First-principles data

At the r2SCAN+rVV10 level, RbLiTeO4 in P21/m shows a shear modulus μ of 27 GPa and a Young's modulus of elasticity of 70 GPa. According to r2SCAN, lithium orthotantalate in P2/c has a shear modulus μ of 62 GPa and a Young's modulus of elasticity of 154 GPa. At the r2SCAN level, alumina in Pbcn shows a shear modulus μ of 164.3 GPa and a Young's modulus of elasticity of 406 GPa. Experimentally, Al2O3 (R-3c) has a Young's modulus of 370 GPa (ceramic, 99.5% dense). Experimentally, Al2O3 (corundum, R-3c) has a shear modulus of 152 GPa (ceramic, 99.5% purity). According to r2SCAN+rVV10, Fe$_2$RbCl$_2$F$_5$ in Cmcm has a shear modulus μ of 19.2 GPa and a Young's modulus of elasticity of 47.8 GPa. At the r2SCAN level, Be$_8$Ni$_2$LiB in R3m shows a shear modulus μ of 153 GPa and a Young's modulus of elasticity of 338 GPa. According to r2SCAN, NaHS in P3112 has a shear modulus μ of 6.4 GPa and a Young's modulus of elasticity of 17 GPa. At the r2SCAN level, SrGa2 in P6/mmm shows a shear modulus μ of 37 GPa and a Young's modulus of elasticity of 88 GPa. At the r2SCAN level, Sn$_7$Ni$_2$La$_3$ in Cmmm shows a shear modulus μ of 44 GPa and a Young's modulus of elasticity of 110 GPa. At the PBE level, MoAlF$_6$ in Fm$\bar{3}$m shows a shear modulus μ of 44 GPa and a Young's modulus of elasticity of 115 GPa. At the PBE level, CuYSi in P6$_3$/mmc shows a shear modulus μ of 58 GPa and a Young's modulus of elasticity of 145 GPa. At the r2SCAN level, karrooite (MgTi2O5) in Cmcm shows a shear modulus μ of 79 GPa and a Young's modulus of elasticity of 207 GPa. In experiments on MgTi2O5 (Cmcm), the Young's modulus is 250 GPa (298 K). At the PBE level, MnP in P213 shows a shear modulus μ of 60 GPa and a Young's modulus of elasticity of 162 GPa. According to r2SCAN+U, LiNbO3-type ULiO$_3$ has a shear modulus μ of 59.6 GPa and a Young's modulus of elasticity of 147 GPa. According to r2SCAN, VPt in P4/mmm has a shear modulus μ of 137 GPa and a Young's modulus of elasticity of 341 GPa. At the r2SCAN level, MgMnS2 in R-3m shows a shear modulus μ of 51 GPa and a Young's modulus of elasticity of 126 GPa. According to PBE, InAuY in P$\bar{6}$2m has a shear modulus μ of 39.6 GPa and a Young's modulus of elasticity of 103 GPa.